First-principles data

- non-crystalline SiO2 with 4.1 surface OH groups per square nanometer, reaction O-H* + SiHCl3 → O-SiHCl2* + HCl, 1.45 nm² supercell, gas pressure 10 Pa: transition-state theory on optB88-vdW//r2SCAN+rVV10 (remark: r2SCAN+rVV10 missed its lab check on sticking probabilities; one patch of a glass that a learned potential made; the adsorbed and transition states count from slightly different forms of the surface; the reference surface relaxed to a lower form; the slab has a lower form) common logarithm of the net per-site reaction rate in s⁻¹ at 150 °C, competition from other reactions ignored -3.0, common logarithm of the net per-site reaction rate in s⁻¹ at 250 °C, competition from other reactions ignored -2.8, common logarithm of the net per-site reaction rate in s⁻¹ at 350 °C, competition from other reactions ignored -2.6, common logarithm of the net per-site reaction rate in s⁻¹ at 450 °C, competition from other reactions ignored -2.4
- bare Ru(0001) surface, reaction HfCp(NMe2)3 → Hf(C5H5)(NMe2)2* + NMe2* (HfCp(NMe2)3 = (cyclopentadienyl)tris(dimethylamido)hafnium) at a full inhibitor layer of acetylacetone (enol) (bound by Hacac → C5H7O2* + ½ H2; 2.5 per nm²), less one molecule per cell,, 1.57 nm² supercell, gas pressure 10 Pa: transition-state theory on optB88-vdW//r2SCAN+rVV10 (remark: not checked against measurements; from a constrained structure, not a true saddle; the product can fall back, so it assumes a further step that takes 1 s; with estimated vibrations) common logarithm of the net per-site reaction rate in s⁻¹ at 150 °C, competition from other reactions ignored -20.1, common logarithm of the net per-site reaction rate in s⁻¹ at 250 °C, competition from other reactions ignored -20.2, common logarithm of the net per-site reaction rate in s⁻¹ at 350 °C, competition from other reactions ignored -20.2
- β-Si3N4(0001) with 6.0 Cl and 6.0 NH per nm², reaction Cl* + BuSH → SBu* + HCl (BuSH = butanethiol), 1.50 nm² cell, gas at 10 Pa: transition-state theory on optB88-vdW//r2SCAN+rVV10 (remark: r2SCAN+rVV10 missed its lab check on sticking probabilities) common logarithm of the net per-site reaction rate in s⁻¹ at 150 °C, competition from other reactions ignored -18.1, common logarithm of the net per-site reaction rate in s⁻¹ at 250 °C, competition from other reactions ignored -14.9, common logarithm of the net per-site reaction rate in s⁻¹ at 350 °C, competition from other reactions ignored -12.8, common logarithm of the net per-site reaction rate in s⁻¹ at 450 °C, competition from other reactions ignored -11.2
- bare W(110) surface, reaction [C4H7O]* + HfCp(NMe2)3 → NMe2* + [C4H7O]Hf(C5H5)(NMe2)2* (HfCp(NMe2)3 = (cyclopentadienyl)tris(dimethylamido)hafnium) at a full inhibitor layer of butanal (bound by butanal → C4H7O* + ½ H2; 4.0 per nm²), 1.48 nm² supercell, gas pressure 10 Pa: transition-state theory on optB88-vdW//r2SCAN+rVV10 (remark: not checked against measurements; from a constrained structure, not a true saddle; the final products' energy is unknown; with estimated vibrations) common logarithm of the net per-site reaction rate in s⁻¹ at 150 °C, competition from other reactions ignored -51.7, common logarithm of the net per-site reaction rate in s⁻¹ at 250 °C, competition from other reactions ignored -43.2, common logarithm of the net per-site reaction rate in s⁻¹ at 350 °C, competition from other reactions ignored -37.3